DFT results

r2SCAN run on ordered In0.625Al0.375P0.125Sb0.875 (Pm, #6), V_In^{0} center (site 4 of 5), 32 atoms/cell finished: mean outward shift of the defect site's first shell of neighbours = -0.170 Å, largest shift of a host atom = 0.500 Å
r2SCAN run on CsK2Au3Sb2 (R-3m), neutral Cs-on-K antisite, 32-atom cell finished: mean outward shift of the defect site's first shell of neighbours = 0.061 Å, largest shift of a host atom = 0.138 Å
HSE06 run on indium gallium aluminum nitride InGa3Al2N6 (P31m, #157), In_Ga^{0} center, 36 atoms/cell finished: mean outward shift of the defect site's first shell of neighbours = 0.147 Å, largest shift of a host atom = 0.151 Å
r²SCAN+D3(BJ) run on laitakarite (Bi4Se2S), Se_Bi^{0} center (6-fold site), 28 atoms/cell finished: mean outward shift of the defect site's first shell of neighbours = 0.134 Å, largest shift of a host atom = 0.150 Å
r2SCAN run on RhZn15 intermetallic (P312, #149), V_Zn^{0} center (site 2 of 5), 48 atoms/cell finished: mean outward shift of the defect site's first shell of neighbours = -0.058 Å, largest shift of a host atom = 0.088 Å
PBEsol run on CuMnGaS3 (P1), neutral S vacancy (next to 1 Cu, 1 Ga and 2 Mn), 36-atom cell finished: mean outward shift of the defect site's first shell of neighbours = -0.517 Å, largest shift of a host atom = 0.662 Å
r2SCAN run on InGaPSb (Pmm2), neutral In-on-Sb antisite (next to 4 In), 32-atom cell finished: mean outward shift of the defect site's first shell of neighbours = -0.021 Å, largest shift of a host atom = 0.231 Å
r2SCAN run on ordered In0.25Al0.75As0.5Sb0.5 (P-4m2, #115), V_Al^{0} center (next to 2 As and 2 Sb), 32 atoms/cell finished: mean outward shift of the defect site's first shell of neighbours = -0.165 Å, largest shift of a host atom = 0.207 Å
r2SCAN run on ordered Hg0.5Zn0.5S0.75Se0.25 (Pm, #6), V_Zn^{0} center (next to 3 S and 1 Se), 32 atoms/cell finished: mean outward shift of the defect site's first shell of neighbours = -0.004 Å, largest shift of a host atom = 0.166 Å
r2SCAN run on Hf2Fe7 (C2/m), neutral Hf vacancy, 36-atom cell finished: mean outward shift of the defect site's first shell of neighbours = -0.033 Å, largest shift of a host atom = 0.142 Å
r2SCAN run on sodium silver gallium sulfide NaAgGa2S4 (I-4, #82), S_Ag^{0} center, 32 atoms/cell finished: mean outward shift of the defect site's first shell of neighbours = 0.067 Å, largest shift of a host atom = 0.402 Å
r2SCAN run on Si8C7Ge (Pmm2, #25), V_Si^{0} center (site 4 of 6), 32 atoms/cell finished: mean outward shift of the defect site's first shell of neighbours = 0.192 Å, largest shift of a host atom = 0.203 Å
PBEsol run on Cs2KCrBr6 (Fm-3m), neutral Cs vacancy, 30-atom cell finished: mean outward shift of the defect site's first shell of neighbours = 0.087 Å, largest shift of a host atom = 0.922 Å
r2SCAN run on HfNi7As2 (I4/mmm), neutral Hf vacancy, 50-atom cell finished: mean outward shift of the defect site's first shell of neighbours = -0.106 Å, largest shift of a host atom = 0.118 Å
r2SCAN run on LiSr3TaO6 (R-3c), neutral Li-on-Ta antisite, 44-atom cell finished: mean outward shift of the defect site's first shell of neighbours = 0.031 Å, largest shift of a host atom = 0.217 Å
r2SCAN run on manganese gallium vanadium selenide Mn3GaVSe8 (R3m, #160), Ga_Mn^{0} center, 26 atoms/cell finished: mean outward shift of the defect site's first shell of neighbours = 0.027 Å, largest shift of a host atom = 0.151 Å
r2SCAN run on Bi2YbO4I (P4/mmm, #123), V_Bi^{0} center, 32 atoms/cell finished: mean outward shift of the defect site's first shell of neighbours = 0.315 Å, largest shift of a host atom = 0.321 Å
PBEsol run on MnRuFeGa intermetallic (R3m, #160), Fe_Ga^{0} center, 32 atoms/cell (remark: doubtful) finished: mean outward shift of the defect site's first shell of neighbours = -0.026 Å, largest shift of a host atom = 0.059 Å
r2SCAN run on Au12Ag3Cu (P4/mmm), neutral Au vacancy (site 4 of 5), 32-atom cell finished: mean outward shift of the defect site's first shell of neighbours = -0.054 Å, largest shift of a host atom = 0.170 Å
r2SCAN run on rubidium thallium zinc antimonide RbTlZn2Sb2 (P-3m1, #164), V_Rb^{0} center, 24 atoms/cell finished: mean outward shift of the defect site's first shell of neighbours = -0.006 Å, largest shift of a host atom = 0.069 Å
r2SCAN run on iron cobalt silicide Fe14CoSi (Cmmm, #65), V_Fe^{0} center (site 3 of 6), 32 atoms/cell finished: mean outward shift of the defect site's first shell of neighbours = -0.097 Å, largest shift of a host atom = 0.113 Å
r2SCAN run on TaNbW4Mo2 (P-4m2), neutral W vacancy (site 1 of 3), 32-atom cell finished: mean outward shift of the defect site's first shell of neighbours = -0.014 Å, largest shift of a host atom = 0.022 Å
r2SCAN run on ordered PbS0.25Se0.25Te0.5 (R-3m, #166), Te_Pb^{0} center (next to 3 Se and 3 Te), 32 atoms/cell finished: mean outward shift of the defect site's first shell of neighbours = 0.099 Å, largest shift of a host atom = 0.768 Å
HSE06 run on ZrTiGe4O12 (C2), neutral O vacancy (site 2 of 6), 36-atom cell finished: mean outward shift of the defect site's first shell of neighbours = -0.054 Å, largest shift of a host atom = 0.357 Å